DFT results

With GGA-PBEsol, we obtain for the (211) face of cubic Nb$_{12}$AlGe$_2$Sb (Fm$\bar{3}$, no. 202) a surface energy per unit area of 2.1 J m⁻².